formula & system & theory & remark & result \\
\hline
SiHMe3 adsorbed on 4H-SiC(0001), with one OH on each top Si atom & coverage 1.02 per nm², intact & HSE06-D3//r²SCAN+rVV10 & not checked against measurements; an idealized termination & adsorption energy (negative if bound) -0.39 eV \\
the aqueous conversion of [Sn(HO2)(OH)4(H2O)]⁻ (octahedral, singlet, ligand bound by 1 O, protonated at O) to [Sn(HO2)(OH)4]⁻ (trigonal bipyramidal, singlet, ligand bound by 1 O, protonated at O) & balanced by liquid water; ligand, in any protonation state: peroxide & LC-ωPBE-D3(BJ)/SMD//B3LYP-D4 with no outer waters & not checked against measurements & standard Gibbs energy change at 25 °C -7.0 kJ/mol \\
gas-phase electron-impact dissociative ionization WHF$_{4}$ + e⁻ → F⁺ + WHF$_{3}$ + 2e⁻ & - & r²SCAN-D4//ωB97X-D3(BJ) & not checked against measurements & thermochemical threshold energy at 0 K 22.65 eV \\
layered hexagonal (held flat) AlN with Sc on 8.33% of the cation sites & clamped to the wurtzite phase's (0001) plane at -2% biaxial strain, one quasi-random Al44Sc4N48 cell & r²SCAN+rVV10 & the same calculation in HSE06 missed its lab check & computed band gap (counting any defect levels) 3.09 eV \\